Simulation summary

MgAlBF₈ (No. 8) was studied in r²SCAN+D3(BJ) (remark: doubtful), where its excess enthalpy over a mechanical mixture of C2/m MgB₂F₈ and C2/m MgAl₂F₈ equals 9.573 meV/atom.